{"compound": "C₇H₁₄INaO₆", "space_group": "C222₁, no. 20", "method": "r²SCAN+rVV10", "elastic shear modulus [GPa]": 4.6, "Young's modulus (Y) [GPa]": 12.4, "Poisson's ratio σ": 0.34, "crystallographic density Dx [g cm⁻³]": 1.94, "K [GPa]": 11.3, "universal anisotropic index": 2.0}